DFT results

- monoclinic Sc6BiAs2Se3 in C2/m: DFT-r2SCAN lowest optical phonon frequency at Γ (imaginary shown as negative) 65.06 1/cm
- trigonal SnGe4C in P3m1: DFT-HSE06 lowest optical phonon frequency at Γ (imaginary shown as negative) 49.47 1/cm
- tetragonal Zr2Cu2Si2AsP in P4mm: DFT-PBEsol lowest optical phonon frequency at Γ (imaginary shown as negative) 106.2 1/cm, basal-plane resistivity due to electron-phonon scattering at 300 K 13.60 μΩ-cm, ρph(300 K) along c 36.08 μΩ-cm, electron-phonon coupling constant λ 0.163, electron MFP at 300 K 19.20 nm
- orthorhombic NbVRh2Pt2Zn2 in C222: DFT-r2SCAN lowest optical phonon frequency at Γ (imaginary shown as negative) 91.30 1/cm
- orthorhombic Au4AgSn3 intermetallic in Pmm2, under uniaxial strain of +1% in the [001] direction: DFT-r2SCAN lowest optical phonon frequency at Γ (imaginary shown as negative) 27.50 1/cm
- rhombohedral manganese gallium boride (Mn2GaB6) in R-3m, lattice fixed to that of Al2GaB6: PET-OMat-S (machine-learned potential) lowest optical phonon frequency at Γ (imaginary shown as negative) 75.33 1/cm
- NiSnO3 in R-3, -2.25% uniaxial strain along [11-20]: DFT-r2SCAN lowest optical phonon frequency at Γ (imaginary shown as negative) 148.0 1/cm
- triclinic InSeH in P1: rVV10 lowest optical phonon frequency at Γ (imaginary shown as negative) 36.63 1/cm
- trigonal zirconium hafnium aluminum carbide (ZrHf3Al2C2) in P3m1: DFT-PBEsol lowest optical phonon frequency at Γ (imaginary shown as negative) 55.83 1/cm, basal-plane resistivity due to electron-phonon scattering at 300 K 11.79 μΩ-cm, ρph(300 K) along c 47.78 μΩ-cm, electron-phonon coupling constant λ 0.217, electron MFP at 300 K 11.78 nm
- D022 TaNi3, -1.2% biaxial strain parallel to (001): DFT-PBEsol lowest optical phonon frequency at Γ (imaginary shown as negative) 162.9 1/cm
- La4SiGeS2 in I-4m2: DFT-HSE06 lowest optical phonon frequency at Γ (imaginary shown as negative) 84.86 1/cm
- Sn3GeS2Se6 in P3m1, +2.4% uniaxial strain along [1-100], other dimensions held: r²SCAN+D3(BJ) lowest optical phonon frequency at Γ (imaginary shown as negative) 14.69 1/cm